Simulation summary

* ScAgSe2 (space group No. 141): PET-MAD-S 1.6 (machine-learned potential) average volume per atom 22.3 A^3/atom
* Ti3HfO8 (space group No. 21), -3% biaxial strain in the (100) plane: PBEsol average volume per atom 11.7 A^3/atom
* NbTiSi4 (space group F222): PBE average volume per atom 14.5 A^3/atom
* NbScO4 (space group No. 115), at 10 GPa: SevenNet-0 (machine-learned potential) average volume per atom 10.1 A^3/atom